Task: estimate the DFT (r2SCAN) result for Al4P3As in Amm2, orthorhombic.
Answer: calculated smallest direct gap 1.781 eV